Formula, Space group, Functional, Result
C12H9CdN3O4, P-1, r2SCAN+rVV10, 44 component of the elastic stiffness tensor in Voigt notation 6.4 GPa; 55 component of the elastic stiffness tensor in Voigt notation 7.0 GPa; 66 component of the elastic stiffness tensor in Voigt notation 2.5 GPa; 14 component of the elastic stiffness tensor in Voigt notation 0.3 GPa; 15 component of the elastic stiffness tensor in Voigt notation 1.6 GPa; 16 component of the elastic stiffness tensor in Voigt notation -2.1 GPa
Er1 Ga1, Cmcm, r2SCAN meta-GGA, 44 component of the elastic stiffness tensor in Voigt notation 48.9 GPa; 55 component of the elastic stiffness tensor in Voigt notation 78.5 GPa; 66 component of the elastic stiffness tensor in Voigt notation 46.4 GPa
Au1 Ba6 Cu1, P-31c, r2SCAN meta-GGA, 11 component of the elastic stiffness tensor in Voigt notation 22.2 GPa; 12 component of the elastic stiffness tensor in Voigt notation 7.2 GPa; 13 component of the elastic stiffness tensor in Voigt notation 7.4 GPa; 33 component of the elastic stiffness tensor in Voigt notation 23.8 GPa; 44 component of the elastic stiffness tensor in Voigt notation 7.7 GPa; 15 component of the elastic stiffness tensor in Voigt notation -0.4 GPa
Au1 Ca2, Pnma, r2SCAN meta-GGA, 11 component of the elastic stiffness tensor in Voigt notation 54.0 GPa; 12 component of the elastic stiffness tensor in Voigt notation 31.2 GPa; 13 component of the elastic stiffness tensor in Voigt notation 26.6 GPa; 22 component of the elastic stiffness tensor in Voigt notation 48.4 GPa; 23 component of the elastic stiffness tensor in Voigt notation 35.2 GPa; 33 component of the elastic stiffness tensor in Voigt notation 65.7 GPa